{"compound": "Na2MgSe2", "space_group": "Ibam, No. 72", "method": "DFT (PBEsol)", "crystal density [g/cc]": 3.019, "mean distance to the closest neighbouring atom [angstrom]": 2.686, "cell parameter a [angstrom]": 7.022, "lattice parameter b [angstrom]": 11.33, "c [angstrom]": 6.310, "mean distance d_avg of the 4 nearest atoms from the Mg site [angstrom]": 2.568}